First-principles data

Formula  Symmetry  Case  Method  Remark  Result  experimental value
PdNi<sub>2</sub>  P-3m1, No. 164  -  TPSS  -  net magnetization 0.56 Bohr magnetons per atom  -
WMoO6  Cmm2  +3% uniaxial strain along [001]  DFT (PBEsol)  doubtful  m<sub>h</sub>* (harmonic average over directions) 1.480 m₀  -
Sc2Ge2Te5  P-3m1  at 2 GPa  GW (G₀W₀@PBE)  -  theoretical band gap 0.84 eV  -
SRO  C2/m, No. 12  -  DFT (PBE)  -  smallest separation between any ruthenium atom and another atom 1.950 angstrom  -
HgLaTe<sub>2</sub>  R-3m, No. 166  at the lattice parameters of KLaTe<sub>2</sub>  DFT (PBE)  -  density of states N(E) averaged over approximately E<sub>F</sub> ± 0.2 eV 0.647 states/eV per atom; average v<sub>F</sub> 3.431 10⁵ m/s  -
TiCoPt3Si10  R3m  -  AM05  -  density of states N(E) averaged over approximately E<sub>F</sub> ± 0.4 eV 0.306 states/eV per atom  -
CsNdO<sub>2</sub>  I4<sub>1</sub>/amd, No. 141  -  DFT (PBE)  -  net magnetization 0.75 Bohr magnetons per atom  -
ordered Ta<sub>0.4</sub>Nb<sub>0.6</sub>C  Immm, No. 71  +1.5% strain applied along the [100] axis  DFT (PBEsol)  -  average volume per atom 11.1 A^3/atom  -
YAl<sub>7</sub>N<sub>8</sub>  Cmmm, No. 65  -  DFT (PBE)  -  theoretical smallest direct gap 3.168 eV  -
AuIn<sub>3</sub>  C2/m, No. 12  -  PET-OMat-S (machine-learned potential)  doubtful  G<sub>H</sub> 8.29 GPa; Hill Young's modulus E<sub>H</sub> 23.23 GPa; Poisson's ratio (Hill) 0.401; longitudinal wave velocity of the polycrystalline aggregate 2.396 km s⁻¹; transverse elastic wave velocity in the polycrystal 0.974 km s⁻¹; θ<sub>D</sub> from elastic constants 111.2 K  -
beta-Fe<sub>2</sub>PO<sub>5</sub>  -  -0.8% strain applied along the [001] axis  r2SCAN meta-GGA  -  theoretical band gap 0.00 eV  -
zirconium disulfide  I4<sub>1</sub>/amd, No. 141  -  PBE+D3(BJ)  -  formation energy -1.55 eV atom⁻¹  ZrS2 (hexagonal, P-3m1): formation enthalpy -577.4 kJ/mol (298 K)